According to DFT (LDA), cubic Al1 Fe1 O2 Sr6 (#225) (remark: doubtful: the cell and its end members may not have kept one structure) has an energy of mixing from Sr3AlO and Sr3FeO in the Pm-3m structure of 71.17 meV/atom.